Computed values

Q: What does transition-state theory on ωB97M-V//r2SCAN+rVV10 give for the reaction O-H* + O-SiH2Me* → (O)2SiHMe* + H2 (later ligand exchange; following O-H* + SiH3Me → O-SiH2Me* + H2; the grafted Si is bonded to one O of the surface) on amorphous SiO2 surface bearing 4.1 OH groups per nm² (in-plane supercell area 1.45 nm²) (remark: r2SCAN+rVV10 missed its lab check on barriers; one patch of a glass that a learned potential made)?
A: The log10 of the rate constant of crossing the barrier in s⁻¹ (100 °C) is -7.4, the log10 of the rate constant of crossing the barrier in s⁻¹ (200 °C) is -3.4, the log10 of the rate constant of crossing the barrier in s⁻¹ (300 °C) is -0.8 and the log10 of the rate constant of crossing the barrier in s⁻¹ (400 °C) is 1.1.

Q: What does transition-state theory on rev-vdW-DF2//r2SCAN+rVV10 give for the reaction WCl4* → WCl3* + Cl* (further dissociation; following WCl5 → WCl4* + Cl*; the grafted W is bonded to seven Cu of the surface) on bare Cu(111) (0.88 nm² cell) (remark: not checked against measurements)?
A: The log10 of the rate constant of crossing the barrier in s⁻¹ (100 °C) is 9.3, the log10 of the rate constant of crossing the barrier in s⁻¹ (200 °C) is 10.1, the log10 of the rate constant of crossing the barrier in s⁻¹ (300 °C) is 10.7 and the log10 of the rate constant of crossing the barrier in s⁻¹ (400 °C) is 11.1.

Task: estimate the transition-state theory on HSE06-D3(BJ)//r2SCAN+rVV10 result for the etch step *AsH2 + *AsH → *As + AsH3(g) (AsH3 forming from AsH2 and a neighbouring AsH; once the site has reacted with 3 HCl) on bare (110) surface of GaAs (A_cell = 1.35 nm²) (remark: not checked against measurements; the initial surface may have a lower form; the products lie above the transition state).
Answer: log10 of the rate constant of crossing the barrier in s⁻¹ (25 °C) -14.0, log10 of the rate constant of crossing the barrier in s⁻¹ (250 °C) -2.0 and log10 of the rate constant of crossing the barrier in s⁻¹ (600 °C) 4.4

Task: estimate the transition-state theory on ωB97M-V//r2SCAN+rVV10 result for the ligand transfer F* + CH3COOH → CH3COO* + HF, which hands CH3COO to a top Zn atom (originally bonded to 4 F and 1 O) on fluorinated wurtzite ZnO(10-10), with 11.9 F per nm² (1.34 nm² cell) (remark: r2SCAN+rVV10 missed its lab check on barriers; a lower path may exist; the products lie above the transition state; the surface is metastable, as it has a lower form).
Answer: log10 of the rate constant of crossing the barrier in s⁻¹ (from the adsorbed state, 150 °C) 5.9, log10 of the rate constant of crossing the barrier in s⁻¹ (from the adsorbed state, 250 °C) 7.3 and log10 of the rate constant of crossing the barrier in s⁻¹ (from the adsorbed state, 350 °C) 8.1

Q: What does transition-state theory on HSE06-D3(BJ)//r2SCAN+rVV10 give for the reaction SiH2Cl* → SiH2* + Cl* (decomposition of an adsorbed fragment; the group's Cl moves to a surface Ge atom that is three or more bonds from its site, and its Si atom bonds to a surface Ge atom that is two bonds from its site) at the two atoms of one dimer (Ge-SiH2Cl and Ge-Cl) on Ge(001)-(2×1), bare except at the reaction site (in-plane supercell area 2.56 nm²) (remark: r2SCAN+rVV10 missed its lab check on barriers; a higher saddle may lie on the way; a state with two lone dangling bonds may have a lower, spin-polarized form; other bonds change too; the reference surface relaxed to a lower form)?
A: The log10 of the rate constant of crossing the barrier in s⁻¹ (300 °C) is -1.4, the log10 of the rate constant of crossing the barrier in s⁻¹ (400 °C) is 0.6 and the log10 of the rate constant of crossing the barrier in s⁻¹ (500 °C) is 2.1.

Q: What does transition-state theory on r2SCAN+rVV10 give for the ligand transfer F* + Sn(CH3)4 → CH3* + SnF(CH3)3, which hands CH3 to a top Li atom (originally bonded to 5 F) on LiF(100) surface (1.18 nm² slab cell) (remark: this method missed its lab check on barriers; a lower path may exist; the products lie above the transition state)?
A: The log10 of the rate constant of crossing the barrier in s⁻¹ (from the adsorbed state, 150 °C) is -19.7, the log10 of the rate constant of crossing the barrier in s⁻¹ (from the adsorbed state, 250 °C) is -13.6 and the log10 of the rate constant of crossing the barrier in s⁻¹ (from the adsorbed state, 350 °C) is -9.4.

Q: What does transition-state theory on HSE06-D3(BJ)//r2SCAN+rVV10 give for the reaction F* + H* → HF(g) (recombinative desorption) at two neighbouring top atoms (Ge-F and Ge-H) on otherwise H-covered Si(111) (1.15 nm² cell) (remark: r2SCAN+rVV10 missed its lab check on barriers; a state with two lone dangling bonds may have a lower, spin-polarized form; the products lie above the transition state)?
A: The log10 of the rate constant of crossing the barrier in s⁻¹ (400 °C) is -0.7, the log10 of the rate constant of crossing the barrier in s⁻¹ (600 °C) is 2.5, the log10 of the rate constant of crossing the barrier in s⁻¹ (800 °C) is 4.5 and the log10 of the rate constant of crossing the barrier in s⁻¹ (1000 °C) is 5.8.

Q: What does transition-state theory on HSE06-D3(BJ)//r2SCAN+rVV10 give for the reaction O-H* + O-HfCl3* → (O)2HfCl2* + HCl (later ligand exchange; following O-H* + HfCl4 → O-HfCl3* + HCl; the grafted Hf is bonded to two O and one OH of the surface) on amorphous Ta2O5 surface bearing 4.7 OH groups per nm² (in-plane supercell area 1.27 nm²) (remark: r2SCAN+rVV10 missed its lab check on barriers; may be largely strain; one patch of a glass that a learned potential made; the products lie above the transition state)?
A: The log10 of the rate constant of crossing the barrier in s⁻¹ (100 °C) is 0.9, the log10 of the rate constant of crossing the barrier in s⁻¹ (200 °C) is 3.5, the log10 of the rate constant of crossing the barrier in s⁻¹ (300 °C) is 5.1 and the log10 of the rate constant of crossing the barrier in s⁻¹ (400 °C) is 6.3.